Simulation summary

Compound	Space group	System	Method	Remark	Result
O-site Cl in amorphous Ga-Zn mixed oxide ([Ga]:[Zn] = 5:1)	-	charge -1, as a chloride ion, with two electrons trapped near it, with Cl bonded to Ga at 2.34 Å	r²SCAN	a learned potential made the glass; the ion has left its site, so it's more like an interstitial near a neutral vacancy	wavenumber of the highest harmonic normal mode of the defect in a frozen host 262 cm^-1; Bader charge on that Cl atom -0.68 e
GaSb (110) surface, otherwise clean	-	reaction AsH3(g) + Cl* → AsH2* + HCl(g) (exchange with a surface group; the molecule's H atom bonds to the surface group's Cl atom, and the rest of the molecule stays on the surface) at a surface Ga atom, a neighbouring Sb bears H, 1.58 nm² cell	transition-state theory on RPBE//r2SCAN+rVV10	not checked against measurements	log rate (base 10, s⁻¹ per free site) with the gas at 1 Torr as the initial state, at 400 °C -1.8; log rate (base 10, s⁻¹ per free site) with the gas at 1 Torr as the initial state, at 550 °C -0.8; log rate (base 10, s⁻¹ per free site) with the gas at 1 Torr as the initial state, at 700 °C -0.1
amorphous indium-gallium oxide (2:1 In:Ga)	-	O atom (bonded to 2 In and 1 Ga; to 4 In without the defect; 2.20 Å from the defect) at interstitial H (charge -1; as a hydroxyl; nearest metals In at 2.5 Å, Ga at 2.7 Å, In at 2.8 Å, In at 2.8 Å and Ga at 2.9 Å)	r²SCAN	such values missed their lab check; a learned potential made the glass; it may ionize in a larger cell; metals trap two of the electrons, and in HSE06 such forms are almost never as stable as charge +1; includes a lasting rearrangement of the glass	¹⁷O QCC (C_Q) 3.53 MHz; η_Q 0.56
zinc blende BN	-	C_{N}–V_{N} complex, charge +1, spin 1/2, about Cs symmetry, nucleus: B with 3 N at 1.48 to 1.49 Å, 2.92 Å from the atom with the most spin, mean of 2 alike	HSE06	-	nuclear quadrupole coupling constant of ¹¹B 3.59 MHz; quadrupolar asymmetry parameter η_Q 0.07; atomic spin population (Voronoi partitioning) 0.183 electrons; s-orbital spin population in the atom's PAW sphere 0.006 electrons; N_p↑ − N_p↓ in the atom's PAW sphere 0.071 electrons
reaction Ru(chd)(CO)3* → Ru(CO)3* + chd* on Al-terminated RuAl(100) precovered with 22.3 Ru per nm²	-	1.61 nm² cell, chd: 1,3-cyclohexadiene	optB88-vdW//rev-vdW-DF2	the same calculation in rev-vdW-DF2 missed its lab check on clean surfaces' barriers; the surface itself rearranges; the layer rearranges into a higher form than its reference, and a lower one may exist; an adsorbate's ring lies on the surface, and has nearly left its metal; it may split as it lands; the barrier may be too high, as the path starts above the reactants' lowest state; the program warned about an electronic state; the search may have missed a lower arrangement of the layer	activation barrier relative to the adsorbed reactant 0.36 eV
InP	-	Fe_{In}, charge -1, spin 2, about D2d symmetry, nucleus: In with 4 P at 2.54 to 2.57 Å, 4.13 Å from the atom with the most spin, mean of 8 alike	r2SCAN on HSE06 geometries	-	atomic spin population (Voronoi partitioning) 0.008 electrons
missing oxygen atom in amorphous In-Ga-Sn oxide with In, Ga and Sn in the atomic ratio 4:1:1	-	mean over sites	HSE06 (relaxed in HSE06)	a learned potential made the glass; not checked against measurements; the RPA puts such levels lower in energy; leaves out sites that trap nothing, so probably too deep for the whole film; some of its traps are shallow in r2SCAN, and may ionise in a larger cell	E_c − ε(2+/0) -0.49 eV; (+2/0) charge transition level below the conduction band minimum, after any downhill hop in each charge state -0.74 eV; depth of the +2/0 charge-transition level below the conduction-band minimum, same site for both charge states -0.24 eV
HfO2:Y (Pca2₁, 12.5% cation-site substitution, 3.12% of O sites vacant for charge balance)	-	clamped to the polar phase's (111) plane at 0% biaxial strain, in its own lowest orientation, one quasi-random Hf28Y4O62 cell	PBEsol	not checked against measurements	minimum pseudocubic lattice parameter 5.064 Å; median of the three pseudocubic lattice parameters 5.111 Å; longest pseudocubic lattice parameter 5.231 Å
quartz (SiO2)	P3_221	C_{Si}–F_{O} complex, net spin 0 μB at charge +1 and 1 μB at charge 0, in a metastable form at charge 0	DD-r2SCAN	such values missed their lab check	emission linewidth at 0 K for electron capture by the +1 charge state 0.61 eV; FWHM at 0 K of the luminescence from hole capture by a centre of charge 0 0.95 eV
ScCp2Cl adsorbed on Al/Sc-terminated Al3Sc(111) precovered with 3.4 CH3CH(CH2)CH3 per nm²	-	2.03 nm² cell	optB88-vdW//rev-vdW-DF2	the same calculation in rev-vdW-DF2 missed its lab check on clean surfaces; it binds differently on the clean surface	change in adsorbate binding energy from the clean surface (positive = weakened, negative = strengthened) 0.72 eV
amorphous oxide with a metal composition of In:Ga:Zn = 5:1:6	-	O atom (neighbours Ga at 1.85 Å (which has 4 O), Zn at 1.97 Å (4 O), Zn at 2.10 Å (4 O), In at 2.24 Å (6 O); 3.59 Å from the defect) at an O vacancy (charge 0; the missing O was bonded to 2 In and 2 Zn; nearest metals In at 1.8 Å, In at 1.9 Å, Zn at 2.0 Å, Zn at 2.6 Å and Ga at 3.7 Å), 1 eV broadening, energy scale calibrated to ZnO's measured peak	r2SCAN with a full core hole	not checked against measurements; a learned potential made the glass	peak absorption cross section at the oxygen K edge (1st peak out of 3) 1.06 Mb; σ_peak (O K-edge, 2nd of 3 peaks) 1.03 Mb; oxygen K-edge X-ray absorption cross section at peak 3 of 3 0.35 Mb
clean rutile SnO2(110) slab	-	ordered monolayer of C6H6O (R-OH → RO* + H*, R = phenyl, H* on a surface anion), 2.33 molecules per nm², 1 per cell	rev-vdW-DF2	this kind of calculation missed its lab check; sensitive to the slab's thickness; such changes were mostly too negative	WF shift vs. uncoated substrate (flat-band vacuum-level step) -1.38 eV